DFT results

DFT (PBE) predicts that a substitutional vanadium impurity at the Ti site in barium strontium titanium oxide (BaSrTi2O6) (I4mm) (sublattice concentration 1/6) (remark: doubtful: the moment doesn't fit the electron count, so bands are partly filled on this k-mesh) has a net spin magnetic moment per cell of 0.871 μB and a largest local spin magnetic moment μ_spin of 0.708 μB.
DFT (PBE) predicts that tetragonal YOCl(1 0 0) surface (P4/nmm) (9.8 Å thin film) has a calculated direct gap E_g,dir of 4.553 eV.